{"formula": "a regular Si-O bond near the interface of SiO2 on Si0.5Ge0.5(001) strained to Si", "case": "0.6 Å into the Si0.5Ge0.5 from interface 1, total charge 0, reaction: Si-O + NH3 → Si-NH2 + H-O", "xc": "r2SCAN+rVV10", "remark": "one path at one site in one model; the bonds that change differ from those named; more than one step, with one saddle converged; not checked against measurements", "E_TS relative to neutral site + NH3(g) [eV]": 1.80}
{"formula": "amorphous gallium zinc oxide with an atomic Ga:Zn ratio of 5:1", "case": "O atom (bonded to 1 Ga and 2 Zn at 1.82 to 1.94 Å), defect-free, quenched sample 6", "xc": "r2SCAN meta-GGA", "remark": "such values missed their lab check; a learned potential made the glass", "electric quadrupole coupling constant C_Q of the O-17 nucleus [MHz]": 4.94, "electric field gradient asymmetry parameter": 0.74}
{"formula": "amorphous In-Ga oxide (In:Ga = 1:2)", "case": "O atom (bonded to 1 In and 2 Ga; 3.56 Å from the defect) at an O vacancy (charge 0; the missing O was bonded to 1 In and 2 Ga; nearest metals Ga at 1.2 Å, In at 2.2 Å, Ga at 2.6 Å, Ga at 2.8 Å and Ga at 3.5 Å)", "xc": "r2SCAN meta-GGA", "remark": "such values missed their lab check; a learned potential made the glass; the sign means little, as η is near 1", "electric quadrupole coupling constant C_Q of the O-17 nucleus [MHz]": 2.22, "electric field gradient asymmetry parameter": 0.99}
{"formula": "reaction of Ta(NH2)2Br3 with NH3 to form Ta(NH2)3Br2 and HBr in the gas phase", "xc": "PBE0-D3(BJ)//ωB97X-D3(BJ)", "remark": "the same calculation in ωB97M-V missed its lab check on transition metals' reaction enthalpies", "Δ_rH(298 K) [kJ mol⁻¹]": 54.5}
{"formula": "RuAl (CsCl prototype) with Al replaced by Cu at the Σ5 [001](210) STGB", "case": "0.84 solute atoms per nm²", "xc": "RPBE", "remark": "not checked against measurements", "energy of segregation from the same kind of site in bulk RuAl to the most stable site (negative if bound) [eV]": -0.54}
{"formula": "clean Nb(110) single-crystal surface", "case": "ordered monolayer of the phosphonic acid C8H19O3P (R-PO(OH)2 → RPO3H* + ½ H2, R = octyl), 5.21 molecules per nm², 2 per cell", "xc": "rev-vdW-DF2", "count of tail torsion angles in the gauche state [per cell]": 0, "mean number of adsorbate–substrate bonds [per molecule]": 3.5, "mean O_ads–Nb_surf bond length [Å]": 2.34}
{"formula": "Ta on the Al site at the Σ3 (111)[1-10] symmetric tilt grain boundary of CsCl-type NiAl", "case": "1.76 solute atoms per nm²", "xc": "LAK + Landauer transport", "remark": "the same calculation in r2SCAN missed its lab check on pure metals' clean boundaries; may not be converged", "solute-induced increase in specific grain boundary resistance [fΩ m²]": 0.528, "area-specific resistance [fΩ m²]": 1.25, "mean electron reflection probability [%]": 57.3, "G/A (Landauer) [×10¹⁵ S/m²]": 0.4604}
{"formula": "p(2×1)-O/Mo(110) (0.5 ML, threefold hollow)", "case": "C atom (bonded to 3 H and N; one of 8 alike) of intact adsorbed Ti(NMe2)4, coverage 0.89 per nm²", "xc": "r2SCAN ΔSCF on r2SCAN+rVV10 geometries", "remark": "its lab check passed, but had no case like this; at best metastable, as a reacted form is lower", "C 1s binding energy (referenced to the Fermi level, calibrated to one measured line) [eV]": 285.08}
{"formula": "In-Ga-Zn oxide (amorphous, 3:1:2 metal atomic ratio)", "case": "O atom (of a hydroxyl; neighbours Zn at 1.92 Å (which has 4 O), Zn at 2.03 Å (5 O), Zn at 2.15 Å (4 O); H at 0.973 Å; 0.97 Å from the defect) at interstitial H (charge +1; as a hydroxyl; nearest metals Zn at 2.4 Å, Zn at 2.5 Å, Zn at 2.7 Å, Zn at 2.8 Å and Ga at 3.1 Å), 1 eV broadening, energy scale calibrated to ZnO's measured peak", "xc": "r2SCAN with half a core hole", "remark": "not checked against measurements; a learned potential made the glass", "maximum cross-section σ_max of the 1st of 2 O K-edge absorption peaks [Mb]": 1.66, "O K-edge XANES peak height (absolute cross section, 2nd of 2 peaks) [Mb]": 0.92}
{"formula": "reaction Rh(hfac)(CO)2(g) + 9/4 N2H4(g) → Rh(s) + CO2(g) + 4 HCN(g) + 2 CO(g) + 1/4 N2(g) + 6 HF(g)", "case": "hfac: hexafluoroacetylacetonate", "xc": "optB88-vdW//rev-vdW-DF2", "remark": "this method missed its lab check, putting depositions too far uphill", "E_elec(products) − E_elec(reactants) [eV]": 2.10, "Gibbs free energy of reaction at 200 °C and 1 bar partial pressure of each gas [eV]": -6.00, "Gibbs free energy of reaction at 300 °C and 1 bar partial pressure of each gas [eV]": -7.51, "Gibbs free energy of reaction at 400 °C and 1 bar partial pressure of each gas [eV]": -9.02}
{"formula": "tetragonal rutile O2Sn", "case": "indium-for-tin substitution (In_{Sn}), charge +1, spin 1, about C2v symmetry, nucleus: Sn with 6 O at 2.06 to 2.07 Å, 3.73 Å from the atom with the most spin, mean of 2 alike", "xc": "DD-PBE0 on HSE06 geometries", "Voronoi atomic spin population ρ [electrons]": 0.000}
{"formula": "near-interface Si dangling bond with two O and one Si back-bonds at SiO2 on Si(001) (model 2)", "case": "0.9 Å into the amorphous SiO2 from interface 1, total charge 0, reaction: Si-F + H2O → Si-OH + HF", "xc": "HSE06 hybrid DFT", "remark": "one path at one site in one model; the products have a lower arrangement; not checked against measurements", "energy of the final state with respect to the neutral passivated site alone and a free H2O molecule [eV]": 0.33}